First-principles data

- Sb₈Te₃Se₉ in No. 6: PBE+D3(BJ) shortest Te–X distance (X in the first shell) 2.940 angstrom, maximum first-shell bond length around tellurium 2.959 angstrom
- Ge₅STe₄ in No. 8: DFT-r2SCAN shortest Te–X distance (X in the first shell) 2.790 angstrom, maximum first-shell bond length around tellurium 3.349 angstrom
- Sn₂Ge₂Se₃Te in No. 6: rev-vdW-DF2 shortest Te–X distance (X in the first shell) 2.771 angstrom, maximum first-shell bond length around tellurium 2.956 angstrom
- BiSbGa2Te6 in Pm: PBE+D3(BJ) shortest Te–X distance (X in the first shell) 2.785 angstrom, maximum first-shell bond length around tellurium 3.173 angstrom
- Sb₄Se₃Te₃ in No. 12: PBE+D3(BJ) shortest Te–X distance (X in the first shell) 2.972 angstrom, maximum first-shell bond length around tellurium 3.095 angstrom
- HfPtS₂Te₂, atomically thin sheet, +2% in-plane uniaxial strain perpendicular to the shortest lattice vector: DFT-PBEsol (remark: doubtful) shortest Te–X distance (X in the first shell) 2.636 angstrom
- Zn₃CdS₂SeTe in No. 8: DFT-r2SCAN shortest Te–X distance (X in the first shell) 2.577 angstrom, maximum first-shell bond length around tellurium 2.728 angstrom
- Hg3ZnSe2TeS in Pm: DFT-PBEsol shortest Te–X distance (X in the first shell) 2.739 angstrom, maximum first-shell bond length around tellurium 2.748 angstrom
- Al₄Se₃Te₃ in No. 10: PBE+D3(BJ) shortest Te–X distance (X in the first shell) 2.643 angstrom, maximum first-shell bond length around tellurium 2.869 angstrom
- Ga₄TeSe₃ in No. 10: r2SCAN+D3(BJ) shortest Te–X distance (X in the first shell) 2.616 angstrom, maximum first-shell bond length around tellurium 2.633 angstrom
- WSeTe in No. 8: rVV10 shortest Te–X distance (X in the first shell) 2.746 angstrom, maximum first-shell bond length around tellurium 2.768 angstrom
- Zn2SeTe in P2: DFT-PBEsol shortest Te–X distance (X in the first shell) 2.616 angstrom, maximum first-shell bond length around tellurium 2.673 angstrom